Simulation summary

cubic perovskite barium titanium oxide, -1.2% [111] uniaxial strain; GW (G0W0 from PBE); calculated smallest direct gap 3.120 eV; vs expt.: unstrained BaTiO3 (Pm-3m): band gap = 3.41 eV (thermal gap from high-temperature equilibrium conductivity (above 600 C), conductivity minimum vs PO2)
Ca<sub>3</sub>ZrSn<sub>2</sub>O<sub>9</sub> (space group Cmmm, no. 65), fixed Pb<sub>3</sub>ZrSn<sub>2</sub>O<sub>9</sub> cell; PBEsol; calculated band gap 2.29 eV
Li<sub>2</sub>HCl (space group R-3m, no. 166); GW (G0W0 from PBEsol); calculated band gap 6.10 eV
SrAl<sub>2</sub>HfO<sub>6</sub> (space group P4/mmm, no. 123); HSEsol; calculated smallest direct gap 4.237 eV
zinc-blende SiGe; PW91; volume 21.9 Å³/atom
HfTiC2 (space group C2/m), +1.2% biaxial strain in the (100) plane; PET-OMAD-S (machine-learned potential); energy relative to the unstrained cell 4.592 meV/atom; mean in-plane stress, positive in tension 5.406 GPa
HfWN2 (space group P-6m2), -2.4% uniaxial strain along [0001]; PET-MAD-S 1.6 (machine-learned potential); volume 10.5 Å³/atom
Ba2TiSnO6 (space group P4/mmm), -1.2% uniaxial strain along [001]; PBE (remark: doubtful); mean electron effective mass 0.71 m_e
Cu<sub>2</sub>AgAl (space group Fm-3m, no. 225); MACE-MPA-0 (machine-learned potential); bulk modulus 115 GPa
ZnHg<sub>3</sub>S<sub>3</sub>Te (space group Pmm2, no. 25); PBEsol; calculated band gap 0.00 eV
β-Si3N4 (space group P63/m), +1.5% shear strain between [11-20] and [1-100]; PET-OMAD-S (machine-learned potential); energy relative to the unstrained cell 0.775 meV/atom; shear stress 1.575 GPa
Hf<sub>2</sub>Ti<sub>2</sub>TaN<sub>5</sub> (space group Imm2, no. 44); PBEsol; density of states within about 0.2 eV of the Fermi level 0.411 states/eV per atom